Simulation summary

Calculations on an O atom (bonded to 2 In and 2 Zn; 2.57 Å from the defect) at interstitial H (charge -1; as a hydroxyl; nearest metals Ga at 2.4 Å, Zn at 2.5 Å, Ga at 2.6 Å, Zn at 2.6 Å and Zn at 3.0 Å) in amorphous InGaZnO4 with a low mass density of 5.24 g cm⁻³ with r2SCAN meta-GGA (remark: such values missed their lab check; a learned potential made the glass; metals trap two of the electrons, and in HSE06 such forms are almost never as stable as charge +1; includes a lasting rearrangement of the glass) yield a ¹⁷O NMR quadrupolar coupling parameter C_Q of -2.86 MHz and an electric field gradient asymmetry parameter of 0.87.

With r2SCAN meta-GGA, we obtain for an O atom (bonded to 3 In at 2.02 to 2.08 Å) in a-InGaO (In:Ga = 3:1) (defect-free, melt-quenched sample 1) (remark: such values missed their lab check; a learned potential made the glass) a ¹⁷O NMR quadrupolar coupling parameter C_Q of 5.36 MHz and an electric field gradient asymmetry parameter of 0.18.

With LAK on r2SCAN geometries, we obtain for an O atom (bonded to 3 In; 3.24 Å from the defect) at an O vacancy (charge +2; the missing O was bonded to 2 In and 1 Ga; nearest metals In at 2.3 Å, Ga at 2.4 Å, In at 2.4 Å, In at 2.7 Å and Ga at 3.5 Å) in amorphous In-Ga-Zn oxide (In:Ga:Zn = 2:1:1) (remark: such values missed their lab check; a learned potential made the glass; includes a lasting rearrangement of the glass) a ¹⁷O NMR quadrupolar coupling parameter C_Q of 3.26 MHz.

Calculations on an O atom (neighbours Ga at 1.88 Å (which has 4 O), Ga at 1.88 Å (4 O), Ga at 1.97 Å (4 O); 2.52 Å from the defect) at an O vacancy holding one H (charge +1; as H on metal; the missing O was bonded to 3 Ga; nearest metals Ga at 1.7 Å, Ga at 1.9 Å, Ga at 2.5 Å, Ga at 3.1 Å and Ga at 3.5 Å) in amorphous Ga2O3 with HSE06 on r2SCAN geometries (remark: such values missed their lab check; a learned potential made the glass) yield a ¹⁷O NMR quadrupolar coupling parameter C_Q of 6.99 MHz and an electric field gradient asymmetry parameter of 0.27.

With HSE06 on r2SCAN geometries, we obtain for an O atom (bonded to 1 Ga and 3 Zn; 3.59 Å from the defect) at an O vacancy (charge 0; the missing O was bonded to 1 In and 2 Zn; nearest metals Zn at 1.6 Å, Zn at 1.7 Å, In at 1.9 Å, Zn at 3.0 Å and Zn at 3.0 Å) in amorphous multicomponent oxide with In, Ga and Zn cations in a mole ratio of 1:3:6 (remark: such values missed their lab check; a learned potential made the glass) a ¹⁷O NMR quadrupolar coupling parameter C_Q of -2.12 MHz.

Calculations on an O atom (bonded to 3 Ga; 2.93 Å from the defect) at an O vacancy (charge 0; the missing O was bonded to 1 In and 2 Ga; nearest metals Ga at 1.4 Å, In at 1.7 Å, Ga at 2.9 Å, Zn at 3.3 Å and Ga at 3.4 Å) in amorphous multicomponent oxide with In, Ga and Zn cations in a mole ratio of 1:2:1 with HSE06 on r2SCAN geometries (remark: such values missed their lab check; a learned potential made the glass) yield a ¹⁷O NMR quadrupolar coupling parameter C_Q of 3.66 MHz.

Calculations on an O atom (bonded to 2 In and 2 Zn; 2.84 Å from the defect) at an O vacancy (charge +2; the missing O was bonded to 2 In and 1 Ga; nearest metals In at 2.2 Å, Ga at 2.5 Å, Zn at 3.2 Å, Zn at 3.3 Å and In at 3.3 Å) in amorphous multicomponent oxide with In, Ga and Zn cations in a mole ratio of 5:1:6 with r2SCAN meta-GGA (remark: such values missed their lab check; a learned potential made the glass; includes a lasting rearrangement of the glass) yield a ¹⁷O NMR quadrupolar coupling parameter C_Q of 3.02 MHz and an electric field gradient asymmetry parameter of 0.85.

With HSE06 on r2SCAN geometries, we obtain for an O atom (bonded to 3 In and 1 Ga at 1.91 to 2.35 Å) in a-InGaO (In:Ga = 1:1) (defect-free, melt-quenched sample 2) (remark: such values missed their lab check; a learned potential made the glass) a ¹⁷O NMR quadrupolar coupling parameter C_Q of -3.53 MHz.

With r2SCAN meta-GGA, we obtain for an O atom (bonded to 2 Ga; 3.91 Å from the defect) at interstitial H (charge +1; as a hydroxyl; nearest metals Ga at 2.4 Å, Zn at 2.5 Å, Zn at 2.5 Å, Zn at 2.6 Å and Zn at 2.8 Å) in a-GaZnO (Ga:Zn = 1:2) (remark: such values missed their lab check; a learned potential made the glass; includes a lasting rearrangement of the glass; the sign means little, as η is near 1) a ¹⁷O NMR quadrupolar coupling parameter C_Q of 4.51 MHz and an electric field gradient asymmetry parameter of 0.99.

Calculations on an O atom (bonded to 2 Ga and 1 Zn; 3.10 Å from the defect) at interstitial H (charge -1; as H on metal; nearest metals Zn at 1.7 Å, In at 2.0 Å, Zn at 2.4 Å, Ga at 3.2 Å and In at 3.2 Å) in amorphous In-Ga-Zn oxide (In:Ga:Zn = 4:2:3) with r2SCAN meta-GGA (remark: such values missed their lab check; a learned potential made the glass; usually not the lowest form at this charge; the sign means little, as η is near 1) yield a ¹⁷O NMR quadrupolar coupling parameter C_Q of 4.82 MHz and an electric field gradient asymmetry parameter of 0.97.

With r2SCAN meta-GGA, we obtain for an O atom (bonded to 3 In and 1 Ga; 3.12 Å from the defect) at an O vacancy holding one H (charge -1; as H on metal; the missing O was bonded to 2 In and 1 Ga; nearest metals Ga at 2.0 Å, In at 2.7 Å, In at 3.0 Å, In at 3.1 Å and In at 3.4 Å) in amorphous multicomponent oxide with In, Ga and Zn cations in a mole ratio of 10:1:1 (remark: such values missed their lab check; a learned potential made the glass; it may ionize in a larger cell; metals trap two of the electrons, and in HSE06 such forms are almost never as stable as charge +1; includes a lasting rearrangement of the glass) a ¹⁷O NMR quadrupolar coupling parameter C_Q of 3.67 MHz and an electric field gradient asymmetry parameter of 0.66.

Calculations on an O atom (bonded to 1 Ga and 2 Zn; 3.82 Å from the defect) at an O vacancy holding one H (charge +1; as H on metal; the missing O was bonded to 1 In, 1 Ga and 2 Zn; nearest metals Ga at 1.7 Å, Zn at 2.1 Å, Zn at 2.3 Å, In at 2.8 Å and Ga at 3.5 Å) in amorphous multicomponent oxide with In, Ga and Zn cations in a mole ratio of 1:3:2 with HSE06 on r2SCAN geometries (remark: such values missed their lab check; a learned potential made the glass) yield a ¹⁷O NMR quadrupolar coupling parameter C_Q of 5.24 MHz.

With r2SCAN meta-GGA, we obtain for an O atom (bonded to 1 In, 1 Ga and 1 Zn; 2.49 Å from the defect) at interstitial H (charge -1; as a hydroxyl; nearest metals Zn at 2.5 Å, Ga at 2.5 Å, In at 2.8 Å, Zn at 2.8 Å and In at 3.0 Å) in amorphous multicomponent oxide with In, Ga and Zn cations in a mole ratio of 2:2:1 (remark: such values missed their lab check; a learned potential made the glass; metals trap two of the electrons, and in HSE06 such forms are almost never as stable as charge +1) a ¹⁷O NMR quadrupolar coupling parameter C_Q of 5.00 MHz and an electric field gradient asymmetry parameter of 0.17.

Calculations on an O atom (bonded to 2 In and 1 Ga; 3.56 Å from the defect) at an O vacancy (charge +2; the missing O was bonded to 2 In and 2 Ga; nearest metals Ga at 2.0 Å, In at 2.4 Å, In at 3.0 Å, Ga at 3.1 Å and In at 3.3 Å) in a-InGaO (In:Ga = 1:5) with HSE06 on r2SCAN geometries (remark: such values missed their lab check; a learned potential made the glass; includes a lasting rearrangement of the glass) yield a ¹⁷O NMR quadrupolar coupling parameter C_Q of 6.22 MHz.

With HSE06 on r2SCAN geometries, we obtain for an O atom (bonded to 3 In and 1 Zn; 3.45 Å from the defect) at an O vacancy (charge +2; the missing O was bonded to 1 In and 3 Zn; nearest metals Zn at 2.0 Å, Zn at 2.2 Å, Zn at 2.5 Å, In at 2.6 Å and Zn at 3.4 Å) in a-InZnO (In:Zn = 1:1) (remark: such values missed their lab check; a learned potential made the glass) a ¹⁷O NMR quadrupolar coupling parameter C_Q of -1.76 MHz.

With HSE06 on r2SCAN geometries, we obtain for an O atom (bonded to 1 Ga and 3 Zn; 3.23 Å from the defect) at interstitial H (charge +1; as a hydroxyl; nearest metals Zn at 2.5 Å, Zn at 2.6 Å, In at 2.8 Å, Zn at 2.8 Å and Zn at 2.9 Å) in amorphous multicomponent oxide with In, Ga and Zn cations in a mole ratio of 1:1:2 (remark: such values missed their lab check; a learned potential made the glass) a ¹⁷O NMR quadrupolar coupling parameter C_Q of 3.56 MHz.

With LAK on r2SCAN geometries, we obtain for an O atom (bonded to 1 In, 1 Ga and 1 Zn; 2.62 Å from the defect) at an O vacancy holding one H (charge -1; as H on metal; the missing O was bonded to 2 In, 1 Ga and 1 Zn; nearest metals Ga at 2.0 Å, In at 2.2 Å, In at 2.2 Å, Zn at 2.3 Å and In at 3.4 Å) in amorphous multicomponent oxide with In, Ga and Zn cations in a mole ratio of 5:1:3 (remark: such values missed their lab check; a learned potential made the glass; it may ionize in a larger cell; metals trap two of the electrons, and in HSE06 such forms are almost never as stable as charge +1) a ¹⁷O NMR quadrupolar coupling parameter C_Q of 4.77 MHz.

With r2SCAN meta-GGA, we obtain for an O atom (bonded to 2 Ga and 1 Zn; 3.36 Å from the defect) at an O vacancy (charge 0; the missing O was bonded to 1 Ga and 3 Zn; nearest metals Zn at 1.3 Å, Zn at 1.6 Å, Zn at 1.8 Å, Ga at 2.3 Å and Zn at 3.3 Å) in a-GaZnO (Ga:Zn = 1:5) (remark: such values missed their lab check; a learned potential made the glass) a ¹⁷O NMR quadrupolar coupling parameter C_Q of 4.09 MHz and an electric field gradient asymmetry parameter of 0.18.

With LAK on r2SCAN geometries, we obtain for an O atom (bonded to 2 In and 1 Ga; 3.59 Å from the defect) at interstitial H (charge +1; as a hydroxyl; nearest metals Zn at 2.3 Å, Ga at 2.4 Å, Zn at 2.7 Å, In at 2.8 Å and Ga at 2.9 Å) in amorphous multicomponent oxide with In, Ga and Zn cations in a mole ratio of 3:1:2 (remark: such values missed their lab check; a learned potential made the glass) a ¹⁷O NMR quadrupolar coupling parameter C_Q of -3.04 MHz.